Simulation summary

Crystal & Symmetry & Case & Method & Remark & Result & experiment \\
\hline
cubic SnO2 & Fd-3m & - & HSE06 hybrid DFT & - & computed E_gap 3.68 eV & SnO2 (tetragonal, P42/mnm): band gap = 3.54 eV (300 K) \\
cubic CrIrGa2 & Fm-3m & (110) surface, 10.7 Å film & PBEsol+DMFT & - & largest persistent d-electron local moment in the paramagnet 3.841 μB; largest instantaneous d-electron local moment 4.014 μB & - \\
PH4Br & P4/nmm & sheet, 2 layers & rev-vdW-DF2 & - & CBM depth below vacuum 3.67 eV & - \\
tetragonal Au3Ag5 & I-4m2 & - & EAM (force field) & - & shear modulus (VRH average) 33.98 GPa; isotropic Young's modulus in the Voigt–Reuss–Hill (VRH) scheme 93.34 GPa; elastic stiffness constant C11 145.9 GPa; elastic stiffness constant C12 109.2 GPa; elastic stiffness constant C13 112.0 GPa; elastic stiffness constant C33 150.4 GPa & - \\
rhombohedral Zr2AlN & R-3m & (11-20) surface, 8.0 Å film & optPBE-vdW & doubtful: it includes the strain energy of another functional's geometry & E_surf 1.92 J m-2 & - \\
hexagonal HfRhGe & P-62m & (10-10) surface, 17.0 Å film & PET-OMat-S (machine-learned potential) & - & E_surf 2.05 J m-2 & - \\
MnAl & - & (100) surface slab, about 8 Å thick (on the ordered crystal's own axes) & DFT-LDA & - & work function Φ 4.86 eV & - \\
HgGaTeI & - & Ge substitutional on Ga (GeGa) in a sheet, 1 in 9 & HISS & doubtful & ionization potential (IP) 4.57 eV & - \\